DFT results

crystal	space group	method	computed smallest direct gap [eV]
Cd3 Mg2 O6 Zn1	P2/m, No. 10	PBE0@PBE	2.798